formula; case; functional; remark; energy of the segregated solute minus that of the solute on a substitutional site in bulk NiSi [eV]
MnP-type NiSi with Sn substituted on Ni sites at the (110) twin boundary; replacing Ni at the most compressed boundary site, coverage of one solute atom per 0.68 nm²; r2SCAN; not checked against measurements; -0.19